strontium metatantalate (Pbcn, #60), (010) surface plane, against: SiC by band alignment (HSE06, as a correction to r2SCAN) (remark: about 0.6 eV more on a face of like energy) -> HSE06 electron injection barrier from cubic SiC 1.82 eV